PBE run on LaPd2In (space group P63/mmc) finished: density of states N(E) averaged over approximately EF ± 0.2 eV = 0.518 states/eV per atom
PBEsol run on MnP (space group Pnma), (100)-oriented surface, 10.3 Å thick finished: density of states N(E) averaged over approximately EF ± 0.2 eV = 0.802 states/eV per atom, spin polarisation near the Fermi level = -13.76 %, maximum spin magnetic moment on a single atom = 1.993 Bohr magnetons
LDA run on HfTi2 (space group C2/m), (110) surface, 8.6 Å film finished: density of states N(E) averaged over approximately EF ± 0.2 eV = 1.403 states/eV per atom
vdW-DF-C09 run on B27 TiSi, (100)-oriented surface, 6.5 Å thick finished: density of states N(E) averaged over approximately EF ± 0.2 eV = 0.578 states/eV per atom
PBEsol run on Fe2CoNi (space group P4/mmm), (110) surface, 4.1 Å film finished: density of states N(E) averaged over approximately EF ± 0.2 eV = 0.728 states/eV per atom, spin polarisation near the Fermi level = -60.03 %, maximum spin magnetic moment on a single atom = 2.882 Bohr magnetons
revPBE run on CaCd3, (111) film, about 13 Å thick, with La for the outermost Ca (remark: doubtful) finished: density of states N(E) averaged over approximately EF ± 0.2 eV = 0.691 states/eV per atom
PBE run on BaLaBi (space group Imm2), (010)-oriented surface, 10.4 Å thick finished: density of states N(E) averaged over approximately EF ± 0.2 eV = 1.209 states/eV per atom
r2SCAN run on ZrTiSi4 (space group F222), (110)-oriented surface, 8.6 Å thick finished: density of states N(E) averaged over approximately EF ± 0.2 eV = 0.568 states/eV per atom
rev-vdW-DF2 run on CoSb2Te4 (space group R-3m), atomically thin sheet, layer count 2 finished: density of states N(E) averaged over approximately EF ± 0.2 eV = 0.485 states/eV per atom, spin polarisation near the Fermi level = 46.65 %, maximum spin magnetic moment on a single atom = 0.823 Bohr magnetons
PBE run on NbWO4 (space group Cmmm), (100)-oriented surface, 3.5 Å thick finished: density of states N(E) averaged over approximately EF ± 0.2 eV = 0.642 states/eV per atom
r2SCAN run on YRu2Si2 (space group I4/mmm), (100)-oriented surface, 4.1 Å thick finished: density of states N(E) averaged over approximately EF ± 0.2 eV = 0.845 states/eV per atom
r2SCAN run on WMo2C3 (space group Cm), (010) surface, 8.7 Å film finished: density of states N(E) averaged over approximately EF ± 0.2 eV = 0.391 states/eV per atom
PBEsol run on HfCoIrSi2 (space group Cmme), (110) surface, 4.8 Å film finished: density of states N(E) averaged over approximately EF ± 0.2 eV = 0.947 states/eV per atom, maximum spin magnetic moment on a single atom = 0.000 Bohr magnetons
PBEsol run on In (space group I4/mmm), (001)-oriented surface, 4.3 Å thick (remark: doubtful) finished: density of states N(E) averaged over approximately EF ± 0.2 eV = 0.731 states/eV per atom
PBE+D3(BJ) run on HfMoS4 (space group Pm) finished: density of states N(E) averaged over approximately EF ± 0.2 eV = 0.536 states/eV per atom
MS2 run on Ba2P (space group R-3m) finished: density of states N(E) averaged over approximately EF ± 0.2 eV = 0.526 states/eV per atom, ⟨vF⟩ = 3.476 10⁵ m/s
PBEsol run on HfTiN2 (space group P4/mmm) finished: density of states N(E) averaged over approximately EF ± 0.2 eV = 0.392 states/eV per atom, ⟨vF⟩ = 7.679 10⁵ m/s
PBE run on GeSiCSn (space group R3m), (11-20)-oriented surface, 5.7 Å thick finished: density of states N(E) averaged over approximately EF ± 0.2 eV = 0.478 states/eV per atom
PBE run on FeB, (010) film, about 7 Å thick finished: density of states N(E) averaged over approximately EF ± 0.2 eV = 0.917 states/eV per atom, maximum spin magnetic moment on a single atom = 1.598 Bohr magnetons
revPBE run on ZrN (space group P63/mmc), (10-10)-oriented surface, 11.0 Å thick finished: density of states N(E) averaged over approximately EF ± 0.2 eV = 0.364 states/eV per atom
PBEsol run on TiTaRu4Al2 (space group R-3m), (11-20)-oriented surface, 6.4 Å thick finished: density of states N(E) averaged over approximately EF ± 0.2 eV = 0.656 states/eV per atom
PBE run on Nb2CTe (space group Imm2), (100)-oriented surface, 4.8 Å thick finished: density of states N(E) averaged over approximately EF ± 0.2 eV = 0.646 states/eV per atom
PBEsol run on WC-type NbN (space group P-6m2), (11-20)-oriented surface, 5.9 Å thick finished: density of states N(E) averaged over approximately EF ± 0.2 eV = 0.609 states/eV per atom
r2SCAN run on LaIrSi3 (space group I4mm), (100) surface, 8.6 Å film finished: density of states N(E) averaged over approximately EF ± 0.2 eV = 0.428 states/eV per atom
PBEsol run on HgTe (space group I-4m2), (100)-oriented surface, 8.8 Å thick finished: density of states N(E) averaged over approximately EF ± 0.2 eV = 0.376 states/eV per atom
rev-vdW-DF2 run on MnP-type PdSi (space group Pnma), (100)-oriented surface, 5.5 Å thick finished: density of states N(E) averaged over approximately EF ± 0.2 eV = 0.515 states/eV per atom
PBE run on MoReS4 (space group Cm), atomically thin sheet, layer count 2 finished: density of states N(E) averaged over approximately EF ± 0.2 eV = 0.466 states/eV per atom
PBE run on Cu finished: density of states N(E) averaged over approximately EF ± 0.2 eV = 0.306 states/eV per atom, ⟨vF⟩ = 10.79 10⁵ m/s
PBE+rVV10L run on orthorhombic PtSi, (010)-oriented surface, 7.2 Å thick finished: density of states N(E) averaged over approximately EF ± 0.2 eV = 0.375 states/eV per atom
LDA run on VCrP2Se8 (space group C2), sheet, 2 layers finished: density of states N(E) averaged over approximately EF ± 0.2 eV = 0.499 states/eV per atom, spin polarisation near the Fermi level = 75.57 %, maximum spin magnetic moment on a single atom = 2.791 Bohr magnetons
PBE+D3(BJ) run on TaPtAs2Br2 (space group Pm), sheet, 1 layer finished: density of states N(E) averaged over approximately EF ± 0.2 eV = 0.489 states/eV per atom
r2SCAN run on MoAlSi (space group P3212), (0001)-oriented surface, 4.4 Å thick (remark: doubtful) finished: density of states N(E) averaged over approximately EF ± 0.2 eV = 0.282 states/eV per atom